DFT results

With DFT (PBEsol), we obtain for ScHf2Zr4 (space group R-3m) an electronic DOS in a window of about ±0.2 eV centered on the Fermi energy of 1.097 states/eV per atom, an isotropic shear modulus μ (Hill approximation) of 39.20 GPa, an isotropic Young's modulus in the Voigt–Reuss–Hill (VRH) scheme of 103.2 GPa, an elastic constant C11 of 153.0 GPa, an elastic constant C12 of 61.55 GPa and an elastic constant C13 of 64.28 GPa. Calculations on ordered Hf0.75Ti0.25N (space group Cmmm, #65) with DFT-LDA yield an electronic DOS in a window of about ±0.4 eV centered on the Fermi energy of 0.371 states/eV per atom. With RS-DDH, we obtain for P on the Se site in AgAlSSe (space group I212121, #24) (1/8 substitution) a theoretical maximum gap around the Fermi energy of 1.546 eV, a theoretical highest occupied to lowest unoccupied eigenvalue gap of 1.099 eV, a cell spin magnetic moment of 1 Bohr magnetons and a maximum local spin moment of 0.322 Bohr magnetons. With HSE06 hybrid DFT, we obtain for the (100) facet of ScCoH3 (space group Cmcm, #63) (film thickness 6.9 Å) a theoretical lowest direct bandgap of 0.678 eV. With r2SCAN meta-GGA, we obtain for P on the Si site (site 5 of 6) in Sn2Ge2Si3 (space group P1, #1) (1/12 substitution) a cell length a of 4.162 angstrom, a b-axis lattice constant of 7.114 angstrom, a unit-cell parameter c of 12.26 angstrom, an average nearest-neighbor distance at the 4-coordinate dopant site of 2.482 angstrom and a ΔV_atom/V_atom of -0.079 %. With r2SCAN meta-GGA, we obtain for Pd substituting for Al in RuAl2 (space group I4/mmm) (25% Pd) (remark: doubtful) a cell spin magnetic moment of 0.244 Bohr magnetons and a maximum local spin moment of 0.107 Bohr magnetons. With WC, we obtain for TiAl3 (titanium trialuminide) (space group I4/mmm, #139) an electronic DOS in a window of about ±0.4 eV centered on the Fermi energy of 0.388 states/eV per atom. Calculations on ordered Hg0.5Zn0.5Te (space group I-42d, #122) with r²SCAN+rVV10 yield a theoretical lowest direct bandgap of 0.589 eV. With mBEEF, we obtain for Pt on the Sc site in wolframite-type scandium tantalate (1/4 substitution) a theoretical highest occupied to lowest unoccupied eigenvalue gap of 0.128 eV. With DFT (PBEsol), we obtain for the (100) facet of Sr3Zn2Sn2 (space group Immm, #71) (film thickness 11.4 Å) a theoretical band gap of 0.00 eV. Calculations on the (100) facet of SrCuNiP2 (space group I-4m2, #119) (film thickness 8.0 Å) with SevenNet-l3i5 (machine-learned potential) yield a surface formation energy of 0.68 J/m2. Calculations on an atomically thin sheet of MgPb2I6 (space group C2/m, #12) (1 monolayer) with r²SCAN+D3(BJ) yield a cleavage energy Ecl of 0.17 J/m2.